Computed values

With a mean-field microkinetic model on rev-vdW-DF2 (worse than guessing on published processes), we obtain for Cu thermal ALD on the Cu(111) surface with alternating Cu(hfac)(cod) and SiH(CH3)3 pulses, Cu(hfac)(cod) first (doses: 10 Pa for 2 s then 100 Pa for 10 s, with 5 s purges, cod: 1,5-cyclooctadiene, hfac: hexafluoroacetylacetonate) (remark: this model missed its lab check; the precursor already loosens a ligand as it lands; the model has no sink for the precursor's carbon, so any that stays limits growth; self-limited growth, with solid C favoured; not yet steady) a net growth per cycle (GPC) of Cu at 200 °C of 0.36 atoms/nm².